Simulation summary

an O vacancy with 2 N in place of 2 O beside it near the interface of amorphous SiO2 on amorphous InGaZnO4 (0.7 Å into the amorphous InGaZnO4 from interface 2) was studied in HISS (remark: one site in one model; a metastable level in HSE06; its depth differs with its charge; the same calculation in HSE06 missed its lab check), where its Fermi level above the amorphous InGaZnO4 VBM at which charge states -1 and -2 have equal formation energy equals 3.34 eV. Within rev-vdW-DF2, the transition state of B penetration into the Si-terminated tetragonal WSi2(112) surface (B areal density 1.2 × 10¹⁴ cm⁻², lowest-energy subsurface site no deeper than 2.15 Å ↔ lowest-energy site at 2.15–4.3 Å depth) (remark: the saddle leads to a state with a displaced host atom) is found to have a h_B above the clean-surface top atomic plane of -1.30 Å, a shortest B–Si distance of 1.92 Å, a shortest B–W distance of 2.39 Å and a net charge on boron (Bader partitioning) of -1.62 e. Within ωB97X-D3(BJ), gaseous Zr(OMe)4(NCMe)⁺ (doublet, cation of: (acetonitrile)tetramethoxozirconium) is found to have a minimum center–ligand bond length r(Zr–O) of 1.899 Å, a center-to-ligand d_max(Zr–O) of 2.298 Å, a r(Zr-N) of 2.318 Å, a narrowest N–Zr–O angle of 93 °, a maximum bond angle θ(N-Zr-O) of 176 ° and a smallest angle between two Zr–O bonds at the same Zr atom of 83 °. The etch step (*O)3SiF + HF(g) + H2O(g) → (*O)2SiF2 + *OH + H2O(g) (HF breaking the Si-O back bond, with H2O as the proton's relay) on amorphous SiO2 with 4.1 F per nm² (at the Si that starts bonded to F at 1.56, O at 1.61, O at 1.62 and O at 1.64 Å, whose 1.64 Å bond breaks, 1.45 nm² cell) was studied in HSE06-D3(BJ)//r²SCAN+rVV10 (remark: r2SCAN+rVV10 missed its lab check on barriers; one patch of a glass that a learned potential made; one site of one small amorphous model; the surface is metastable, as it has a lower form), where its activation energy from the adsorbed state equals 0.93 eV, its ETS (relative to separated reactants) equals -0.01 eV and its Ea,rev (from adsorbed products) equals 1.76 eV.